Computed values

formula, system, functional, remark, log10(R_Ru(0001)/R_SiO2) for uptake at 350 °C
Ru(0001) (clean) vs. a-SiO2 (4.1 OH nm⁻²), "initial uptake of (ethylcyclopentadienyl)(pyrrolyl)ruthenium after the inhibitor bis(dimethylamino)dimethylsilane (100 Pa; a layer with a one-molecule gap in each cell wherever it stays), precursor at 10 Pa", transition-state theory on optB88-vdW//r2SCAN+rVV10 (no better than guessing on published processes), "r2SCAN+rVV10 missed its lab check on sticking probabilities; first steps on ideal surfaces, not a film's selectivity; one patch of a glass that a learned potential made; the slab has a lower form; this approach missed its lab check on selectivity; uptake on Ru(0001) is rough; uptake on SiO2 is rough", 3.6